- InN (space group P6₃mc), 1/3[11̄00](0001) slip, glide set, 2% biaxial compressive strain in the slip plane: DFT-r2SCAN magnitude of the slip vector 2.007 Å
- Al₃Sc (space group Pm3̄m), 1/2[11̄0](111) slip, interplanar spacing at the slip plane 2.38 Å, 2% biaxial compressive strain in the slip plane: DFT-r2SCAN magnitude of the slip vector 2.832 Å
- GaAs (space group F4̄3m), 1/2[11̄0](111) slip, shuffle set, p = 10×10²⁰ cm⁻³: DFT-r2SCAN magnitude of the slip vector 4.008 Å
- CuAl₂ (space group I4/mcm), 1/2[11̄1](011) slip, cut between adjacent atomic planes with a spacing of 1.19 Å: DFT-r2SCAN magnitude of the slip vector 4.875 Å